DFT results

amorphous Al2O3 between Mo(110) electrodes with 6.2 more O per nm², Mo atom (bonded to 1 O at 2.07 Å and 8 Mo at 2.58 to 3.23 Å; 2.5 Å from the defect's centre; in the electrode's outer plane) at an O vacancy (1.2 Å outside the electrode's outer plane) in a stack by LAK ΔSCF on r2SCAN geometries (remark: atoms' shifts narrowly missed their lab check; one small model of the interface; the stack has a lower, rebuilt form) → Mo 3d chemical shift relative to the same atom in the absence of the defect -0.28 eV
monoclinic HfO2(010) between Mo(110) electrodes with 5.6 more O per nm², Mo atom (bonded to 1 Si at 2.47 Å and 12 Mo at 2.62 to 3.15 Å; bonded to the added Si; 2.3 Å into the electrode from the electrode's outer plane) at Si on Mo's site (0.4 Å into the electrode from the electrode's outer plane) in a stack by r2SCAN ΔSCF (remark: atoms' shifts narrowly missed their lab check; one small model of the interface; includes a wider rearrangement of the stack) → Mo 3d chemical shift relative to the same atom in the absence of the defect -0.16 eV
molybdenite (moly disulfide) (P6₃/mmc, no. 194), molybdenum vacancy neighboring a chlorine atom occupying a sulfur lattice site, 2H polytype, at the measured lattice, charge -3, atom: Mo with 5 S at 2.34 to 2.40 Å and 1 Cl at 2.45 Å, 2.5 Å from the defect by PBEsol ΔSCF on r2SCAN geometries (remark: such values missed their lab check, which had only other elements) → Mo 3d binding energy shift with respect to the pristine bulk -1.19 eV